{"formula": "O at the (221)[1-10] Σ9 STGB of bcc W", "case": "areal solute density 1.11 atoms/nm²", "xc": "RPBE", "remark": "the same calculation in r2SCAN missed its lab check", "segregation energy from its most stable site in bulk W (negative if bound) (most stable site) [eV]": -3.28}